Calculated properties

According to PBEsol, PdCuSn2 [P-3m1] has an electrical resistivity due to phonon scattering at 300 K along the least resistive direction of 7.42 μΩ·cm, a ratio of the resistivity along the least conductive direction to that along the most conductive of 1.63, an electron-phonon resistivity at 77 K in the Ziman approximation of 1.75 μΩ·cm, a temperature coefficient of the phonon-limited resistivity at 300 K of 0.35 % per K, a Drude relaxation time at 300 K of 10.8 fs and a plasma frequency (PBEsol) of 7.28 eV.
According to PBEsol, Li2IrPt [Imm2, No. 44] has an electrical resistivity due to phonon scattering at 300 K along the least resistive direction of 4.81 μΩ·cm, a ratio of the resistivity along the least conductive direction to that along the most conductive of 66.45 and an electrical resistivity of a square nanowire 8 nm wide at 300 K of 7.4 μΩ·cm.
At the r2SCAN level, Na3BaCaN [P3m1, No. 156] shows an electrical resistivity due to phonon scattering at 300 K along the least resistive direction of 6.80 μΩ·cm, a ratio of the resistivity along the least conductive direction to that along the most conductive of 26.08, an electrical resistivity due to phonon scattering at 77 K, calculated with Ziman's formula and the r2SCAN functional of 1.80 μΩ·cm, a temperature coefficient of the phonon-limited resistivity at 300 K in r2SCAN of 0.36 % per K, a τ_Drude (300 K, r2SCAN) of 31.4 fs and a ħω_p (r²SCAN) of 3.94 eV.
At the PBEsol level, TiP-type HfP shows an electrical resistivity due to phonon scattering at 300 K along the least resistive direction of 21.04 μΩ·cm, a ratio of the resistivity along the least conductive direction to that along the most conductive of 1.57, an electron-phonon resistivity at 77 K in the Ziman approximation of 3.55 μΩ·cm, a temperature coefficient of the phonon-limited resistivity at 300 K of 0.38 % per K, a Drude relaxation time at 300 K of 19.6 fs and a plasma frequency (PBEsol) of 3.23 eV.
At the PBEsol level, LiPt2Al [I4/mmm, No. 139] shows an electrical resistivity due to phonon scattering at 300 K along the least resistive direction of 2.32 μΩ·cm, a ratio of the resistivity along the least conductive direction to that along the most conductive of 1.31, an electron-phonon resistivity at 77 K in the Ziman approximation of 0.47 μΩ·cm, a temperature coefficient of the phonon-limited resistivity at 300 K of 0.37 % per K, a Drude relaxation time at 300 K of 34.7 fs and a plasma frequency (PBEsol) of 7.17 eV.
At the PBEsol level, ScPd5H4 [Cmmm] shows an electrical resistivity due to phonon scattering at 300 K along the least resistive direction of 29.44 μΩ·cm, a ratio of the resistivity along the least conductive direction to that along the most conductive of 1.84, an electron-phonon resistivity at 77 K in the Ziman approximation of 3.66 μΩ·cm, a temperature coefficient of the phonon-limited resistivity at 300 K of 0.514 % per K, a Drude relaxation time at 300 K of 10.7 fs and a plasma frequency (PBEsol) of 3.31 eV.
At the PBEsol level, PbTiS2 [R-3m, No. 166] shows an electrical resistivity due to phonon scattering at 300 K along the least resistive direction of 24.52 μΩ·cm, a ratio of the resistivity along the least conductive direction to that along the most conductive of 1.62, an electron-phonon resistivity at 77 K in the Ziman approximation of 4.87 μΩ·cm, a temperature coefficient of the phonon-limited resistivity at 300 K of 0.36 % per K, a Drude relaxation time at 300 K of 6.8 fs and a plasma frequency (PBEsol) of 5.05 eV.
According to PBEsol, Na2MgP [P4/nmm] has an electrical resistivity due to phonon scattering at 300 K along the least resistive direction of 10.60 μΩ·cm, a ratio of the resistivity along the least conductive direction to that along the most conductive of 20.27, an electron-phonon resistivity at 77 K in the Ziman approximation of 2.82 μΩ·cm, a temperature coefficient of the phonon-limited resistivity at 300 K of 0.353 % per K, a Drude relaxation time at 300 K of 43.9 fs and a plasma frequency (PBEsol) of 2.68 eV.
According to PBEsol, Th2Sb3Se [P4mm, No. 99] has an electrical resistivity due to phonon scattering at 300 K along the least resistive direction of 11.14 μΩ·cm, a ratio of the resistivity along the least conductive direction to that along the most conductive of 33.68, an electron-phonon resistivity at 77 K in the Ziman approximation of 3.09 μΩ·cm, a temperature coefficient of the phonon-limited resistivity at 300 K of 0.35 % per K, a Drude relaxation time at 300 K of 14.3 fs and a plasma frequency (PBEsol) of 4.56 eV.
According to PBEsol, K2Cd2SnP [P4mm, No. 99] has an electrical resistivity due to phonon scattering at 300 K along the least resistive direction of 22.49 μΩ·cm, a ratio of the resistivity along the least conductive direction to that along the most conductive of 32.10, an electron-phonon resistivity at 77 K in the Ziman approximation of 7.38 μΩ·cm, a temperature coefficient of the phonon-limited resistivity at 300 K of 0.34 % per K, a Drude relaxation time at 300 K of 12.7 fs and a plasma frequency (PBEsol) of 3.41 eV.
According to r2SCAN, LaGa2Al2 [I4/mmm] has an electrical resistivity due to phonon scattering at 300 K along the least resistive direction of 15.91 μΩ·cm, a ratio of the resistivity along the least conductive direction to that along the most conductive of 1.55, an electrical resistivity due to phonon scattering at 77 K, calculated with Ziman's formula and the r2SCAN functional of 3.44 μΩ·cm, a temperature coefficient of the phonon-limited resistivity at 300 K in r2SCAN of 0.36 % per K, a τ_Drude (300 K, r2SCAN) of 8.4 fs and a ħω_p (r²SCAN) of 5.28 eV.
According to PBEsol, SrPd2P2 [P4/mmm] has an electrical resistivity due to phonon scattering at 300 K along the least resistive direction of 25.65 μΩ·cm, a ratio of the resistivity along the least conductive direction to that along the most conductive of 1.18 and an electrical resistivity of a square nanowire 8 nm wide at 300 K of 50.2 μΩ·cm.
At the PBEsol level, SrLaSe2 [P4/nmm, No. 129] shows an electrical resistivity due to phonon scattering at 300 K along the least resistive direction of 27.74 μΩ·cm, a ratio of the resistivity along the least conductive direction to that along the most conductive of 23.85 and an electrical resistivity of a square nanowire 8 nm wide at 300 K of 48.7 μΩ·cm.
At the PBEsol level, CsCu2Si [R-3m, No. 166] shows an electrical resistivity due to phonon scattering at 300 K along the least resistive direction of 17.56 μΩ·cm, a ratio of the resistivity along the least conductive direction to that along the most conductive of 13.48, an electron-phonon resistivity at 77 K in the Ziman approximation of 5.15 μΩ·cm, a temperature coefficient of the phonon-limited resistivity at 300 K of 0.35 % per K, a Drude relaxation time at 300 K of 8.1 fs and a plasma frequency (PBEsol) of 4.89 eV.
According to PBEsol, NaNb3Au2 [P4/mmm, No. 123] has an electrical resistivity due to phonon scattering at 300 K along the least resistive direction of 27.12 μΩ·cm, a ratio of the resistivity along the least conductive direction to that along the most conductive of 2.08, an electron-phonon resistivity at 77 K in the Ziman approximation of 6.02 μΩ·cm, a temperature coefficient of the phonon-limited resistivity at 300 K of 0.353 % per K, a Drude relaxation time at 300 K of 7.8 fs and a plasma frequency (PBEsol) of 4.36 eV.
At the PBEsol level, La2IrI [R-3m, No. 166] shows an electrical resistivity due to phonon scattering at 300 K along the least resistive direction of 29.24 μΩ·cm, a ratio of the resistivity along the least conductive direction to that along the most conductive of 4.30, an electron-phonon resistivity at 77 K in the Ziman approximation of 8.48 μΩ·cm, a temperature coefficient of the phonon-limited resistivity at 300 K of 0.34 % per K, a Drude relaxation time at 300 K of 23.2 fs and a plasma frequency (PBEsol) of 2.32 eV.